DFT results

| compound | symmetry | method | remark | result |
|---|---|---|---|---|
| Mg2VO3 | P21/m | r2SCAN+U | - | calculated VBM–CBM gap 2.41 eV |
| Zr$_{2}$Ir$_{3}$Pt$_{3}$ | Pmmm | r²SCAN | - | magnetic moment 0.00 μB/atom |
| Ti9SnSi2C6 | P-3m1 | r²SCAN | - | shear modulus 124 GPa; Young's modulus 303 GPa |
| Sr$_{5}$GeSb$_{2}$ | Pnma | r2SCAN+rVV10 | - | volume per atom 35.5 Å3/atom |
| Rb$_{3}$Hg$_{3}$Cd | C2/m | HSE | - | calculated VBM–CBM gap 0.00 eV |
| Ba4Sb2O9 | P21/c | r²SCAN | - | volume per atom 16.5 Å3/atom |
| MgSn24S53 | Cm | r2SCAN+rVV10 | - | bulk modulus 27 GPa |
| SrMnO$_{2}$ | Cmc2$_{1}$ | r²SCAN | - | crystal density 4.99 g/cm^3; energy relative to the most stable decomposition products 96 meV per atom; cohesive energy per atom 5.07 eV atom⁻¹ |
| Ca$_{2}$Sn | Pnma | r²SCAN | - | bulk modulus 33 GPa |
| Nd2AlMoO6 | P21/c | r²SCAN | - | bulk modulus 194 GPa |
| Ag$_{2}$BiXeF$_{11}$ | C2/c | r2SCAN+rVV10 | - | shear modulus 13 GPa; Young's modulus 34 GPa |
| ZrTiWS$_{7}$ | P1 | r2SCAN+rVV10 | - | volume per atom 19.9 Å3/atom |
| ZrSi$_{2}$N$_{4}$ | P2$_{1}$ | r²SCAN | - | crystal density 4.37 g/cm^3; cohesive energy per atom 6.22 eV atom⁻¹ |
| B3CuNb5 | Pmmn | r²SCAN | - | magnetic moment 0.00 μB/atom |
| NaScTe$_{2}$ | R$\bar{3}$m | r2SCAN+rVV10 | - | shear modulus 24 GPa; Young's modulus 59 GPa |
| YZrFe$_{3}$Al | P6$_{3}$mc | r²SCAN | - | crystal density 6.36 g/cm^3; energy relative to the most stable decomposition products 71 meV per atom; cohesive energy per atom 4.76 eV atom⁻¹; D(E$_{F}$) 0.36 per eV per atom |
| Y$_{3}$Pt$_{5}$Si | Imma | the learned potential PET-MAD, at its own relaxed structure and not DFT's | - | volume after relaxation with a machine learning potential 18.94 Å3/atom; formation energy ΔE$_{f}$ with structures relaxed and evaluated by a machine-learned interatomic potential -1.283 eV atom⁻¹; MLIP energy above competing phases (MLIP-relaxed structures) -9 meV per atom |
| NiCr3O6 | R-3m | r2SCAN+U | the magnetic order is undecided | maximum atomic magnetic moment μ$_{max}$ 2.35 μB; magnetisation μ$_{0M}$ 0.66 T; absolute spin polarisation at the Fermi level 100 %; ferromagnetic stabilization energy relative to the lowest competing magnetic order -3 meV per magnetic atom |
| Ga$_{3}$SbSeS$_{2}$ | Cm | G0W0 with spin-orbit coupling | - | calculated VBM–CBM gap 1.10 eV |
| Fe2CoCu | Fm-3m | r²SCAN | - | maximum atomic magnetic moment μ$_{max}$ 3.06 μB; magnetisation μ$_{0M}$ 1.94 T; absolute spin polarisation at the Fermi level 45 %; ferromagnetic stabilization energy relative to the lowest competing magnetic order 159 meV per magnetic atom |
| ZnNiRhO$_{4}$ | Imma | r2SCAN+U | - | bulk modulus 182 GPa |
| LaAgRuO4 | Pmc21 | r²SCAN | - | maximum atomic magnetic moment μ$_{max}$ 1.39 μB; magnetisation μ$_{0M}$ 0.00 T; absolute spin polarisation at the Fermi level 0.00 %; ferromagnetic stabilization energy relative to the lowest competing magnetic order -90 meV per magnetic atom |
| Cu$_{2}$ZrGeO$_{6}$ | P$\bar{1}$ | r²SCAN | - | volume per atom 10.5 Å3/atom |
| SnIr$_{2}$O$_{6}$ | Pmn2$_{1}$ | r2SCAN+rVV10 | the magnetic order is undecided | maximum atomic magnetic moment μ$_{max}$ 0.26 μB; magnetisation μ$_{0M}$ 0.00 T; absolute spin polarisation at the Fermi level 0.00 %; ferromagnetic stabilization energy relative to the lowest competing magnetic order -4 meV per magnetic atom |